First-principles data

1. HgTlN3O6 (R3): HSE06 hybrid DFT mean electron mass 0.46 m_e
2. Fe₅Al₆ (No. 71), +1% biaxial strain in the (010) plane, other dimensions held: r2SCAN meta-GGA density of states within about 0.4 eV of the Fermi level 0.672 states/eV per atom, spin polarisation near the Fermi level -41.56 %, largest spin moment on one atom 2.219 μB